[r²SCAN] NbNiIn in I4mm: Nb 4d orbital occupancy per atom = 4.3, occupied Nb 4d band centre relative to EF = -2.09 eV, Ni 3d orbital occupancy per atom = 8.8, occupied Ni 3d band centre relative to EF = -1.98 eV, In 5s orbital occupancy per atom = 1.0, occupied In 5s band centre relative to EF = -6.52 eV
[r²SCAN] SmFeB4 in Pbam: Sm 5d orbital occupancy per atom = 2.1, occupied Sm 5d band centre relative to EF = -4.02 eV, Fe 3d orbital occupancy per atom = 6.7, occupied Fe 3d band centre relative to EF = -2.40 eV, B 2p orbital occupancy per atom = 2.5, occupied B 2p band centre relative to EF = -4.24 eV
[r²SCAN] La₂MnAl₃ in R-3m: Al 3p orbital occupancy per atom = 2.2, occupied Al 3p band centre relative to EF = -2.46 eV
[r²SCAN] TaNi₁₂Si₃ in P4/mmm: Ta 5d orbital occupancy per atom = 4.1, occupied Ta 5d band centre relative to EF = -4.08 eV, Ni 3d orbital occupancy per atom = 8.9, occupied Ni 3d band centre relative to EF = -2.43 eV, Si 3p orbital occupancy per atom = 3.0, occupied Si 3p band centre relative to EF = -5.24 eV